{"formula": "unsupported 6-cation-layer HfO2 (-111) slab cleaved from the monoclinic P21/c phase", "case": "bare, doped with 1 Ta for Hf and 1 N for O per 44 Å² cell, dopants in the middle layers", "xc": "LDA on r2SCAN+rVV10 geometries", "remark": "not checked against measurements", "solution energy (taking up monoclinic TaON and giving off monoclinic HfO2) [eV per Ta]": 0.547, "magnitude of the change on doping in the vacuum-level step [eV]": 0.13}
{"formula": "the fourth transition state in the aqueous cleavage of the Ge-O bond of GeCl(OH)2-OGeH3 (a cluster model of GeO2) by F⁻", "case": "3 further explicit waters, etchant at 1 mol/L, associative path; at this point: Ge-O breaks", "xc": "ωB97M-V/SMD//B3LYP-D4", "Ge-O Wiberg bond order (bond to the leaving group)": 0.16, "intrinsic atomic orbital charge on the central Ge [e]": 1.62, "intrinsic atomic orbital charge on the leaving O [e]": -0.83}
{"formula": "(2×2)-O_hcp/Ru(0001) at θ_O = 0.25", "case": "Si atom (bonded to N and 3 C; one of 2 alike) of intact adsorbed SiMe3(NHSiMe3), θ = 0.99 nm⁻²", "xc": "RPBE ΔSCF on r2SCAN+rVV10 geometries", "remark": "its lab check passed, but had no case like this; the hole is probably overscreened in this small cell", "core-level Si 2p3/2 binding energy (from the Fermi level, calibrated to one measured line) [eV]": 100.52}
{"formula": "HfZrO4", "sg": "Pc", "case": "Al on Zr's site next to a vacancy of O, polar orthorhombic phase, Hf and Zr in alternate (001) planes, charge +2, spin 1/2, on the O site with 2 Hf and 2 Zr at a mean 2.19 Å, about C1 symmetry, nucleus: O with 1 Al at 1.98 Å, 1 Zr at 2.04 Å and 1 Hf at 2.14 Å, 2.41 Å from the atom with the most spin", "xc": "PBEsol on HSE06 geometries", "isotropic ¹⁷O hyperfine coupling a [MHz]": -24.0, "axial ¹⁷O hyperfine coupling b (A∥ = a + 2b) [MHz]": -32.5, "quadrupole coupling eQVzz/h of ¹⁷O [MHz]": -2.61, "net spin on the atom (in its Voronoi cell) [electrons]": 0.208}
{"formula": "vapor-phase ligand metathesis of TiCl4 with Al(C2H5)3 giving Ti(C2H5)Cl3 and Al(C2H5)2Cl", "xc": "ωB97X-D3(BJ)", "transition-state entropy at 298 K and 1 bar (relative to the separated reactants, singlet path, step 1 of 2) [J/(mol K)]": -179.1, "zero-point contribution to the transition-state enthalpy (relative to the separated reactants, singlet path, step 1 of 2) [kJ/mol]": 5.7}
{"formula": "Ni(CH2CHCH2)Cp adsorbed on Ni/Si-terminated NiSi(111) precovered with 2.6 Si per nm²", "case": "in-plane cell area 1.16 nm²", "xc": "optB88-vdW//rev-vdW-DF2", "remark": "the same calculation in rev-vdW-DF2 missed its lab check on clean surfaces", "formation energy (against Ni(CH2CHCH2)Cp(g)) [eV]": -1.80, "change in adsorption energy from the clean surface (positive if weaker) [eV]": 0.24}
{"formula": "gas-phase dissociative electron attachment e⁻ + iPr-fmd → (CH3)2CHNCHN + iPr⁻", "case": "parent molecule: the neutral radical of the N,N'-diisopropylformamidinato ligand", "xc": "r2SCAN-D4//ωB97X-D3(BJ)", "remark": "not checked against measurements", "thermochemical threshold energy at 0 K [eV]": 3.39}
{"formula": "Si2Cl6_ads → 2 SiCl3_ads on PtSi(011) (Si-term., b < a < c)", "xc": "optB88-vdW//rev-vdW-DF2", "remark": "the same calculation in rev-vdW-DF2 missed its lab check; DFT didn't follow the whole path", "activation barrier from the adsorbed reactant [eV]": 0.51, "energy of the transition state relative to the gas-phase reactant [eV]": -0.16}